Computed values

PbZnSSe (space group No. 160), at the lattice parameters of HgZnSSe; HSE06 hybrid DFT; calculated band-gap energy: 1.13 eV
AuCl3 (space group No. 14), under +1.5% shear between [001] and [010]; evGW@r2SCAN; calculated band-gap energy: 3.92 eV
Na4CdAs2 (space group No. 166), ε_biax = +2.4% in the (0001) plane, all other strains zero; optB88-vdW; calculated band-gap energy: 0.44 eV
In6TeSe2S3 (space group No. 156), ε_[11-20] = -1%, uniaxial; revPBE0 (remark: doubtful); calculated band-gap energy: 1.33 eV
Zr2NbCo2 (space group No. 71); HSE06 hybrid DFT; calculated band-gap energy: 0.00 eV
Zr2Al3 (space group No. 43), (001) plane strained biaxially by -3%; r2SCAN meta-GGA; calculated band-gap energy: 0.00 eV
TaSi2 (space group Cmcm), on the lattice of ZrSi2; r2SCAN+rVV10; calculated band-gap energy: 0.00 eV; vs observed: unstrained TaSi2 (P6222): band gap 0 eV (a metal, no gap)
Mg2Ge3 (space group No. 58); DFT-LDA; calculated band-gap energy: 0.00 eV